First-principles data

We ran r2SCAN+rVV10 on a shorted PbZr<sub>0.5</sub>Ti<sub>0.5</sub>O<sub>3</sub> FeCAP (P4mm phase, (001) orientation) with NiO<sub>2</sub>-terminated LaNiO<sub>3</sub>(001) on both sides (17 cation planes thick, ending in PbO, ordered alloy, cubic perovskite LaNiO3 strained to fit the film, abrupt single-domain model) (remark: not checked against measurements; the electrode is strained by up to 5.1%; carriers spilled into the film in r2SCAN+rVV10, so barriers and fields reflect a pinned band edge, not the interface) and found that its out-of-plane polarization of the mid-film structure, evaluated at zero field is 74.1 μC cm⁻².

When a wurtzite Al<sub>0.67</sub>Sc<sub>0.33</sub>N(0001) thin-film capacitor with its top and bottom Pt(111) electrodes shorted together (8 cation planes thick, ordered alloy with zigzag chains of the rarer cation, fcc Pt strained to fit the film, abrupt single-domain model, with Al in place of all the outermost cations at its top interface, polarized away from the top interface) is calculated with r2SCAN+rVV10 (remark: not checked against measurements), the polarisation perpendicular to the film for its central atomic structure at E = 0, relative to the h-BN-like layered phase is 107.5 μC cm⁻², the electric displacement D at the film center is 108.1 μC cm⁻², the relative change in out-of-plane lattice spacing from bulk to film center at the same in-plane lattice is 0.2 % and the average out-of-plane polar cation–anion displacement in the bulk is 0.50 angstrom.